First-principles data

When FePt2Au (space group P4/mmm, no. 123) is calculated with r²SCAN, the bulk modulus is 201 GPa.